Computed values

- surface-hydroxylated (0001) α-Al$_2$O$_3$ (areal density of bridging OH = 15.3 nm⁻²), O atom (in CH3AlClO3; bonded to 2 O; accepting an H bond from O) of the adsorbed product of the step O-AlMeCl* + O3 → O-AlCl(OOOMe)* (earlier: AlMe2Cl monomer binds at O-H and loses Me as CH4), θ = 0.73 nm⁻²: PBEsol ΔSCF on r²SCAN+rVV10 geometries (remark: not checked against measurements; the product may have lower forms; less sure, as electrons probably drifted into a level that the hole pulls down) core-level O 1s binding-energy shift relative to O bonded to 2 O in gaseous O$_3$ -8.49 eV